- interstitial H in amorphous In-Ga-Sn-Zn oxide (In:Ga:Sn:Zn = 2:1:1:2), 145-atom sample no. 4, Fermi level at the conduction band minimum, against ½H2: HSE06 (relaxed in HSE06) (remark: a learned potential made the glass; the activation energy is too high, to judge by measurements on In-Ga-Zn oxides) sum of the lowest formation energy and the long-range migration barrier, charge +1 0.07 eV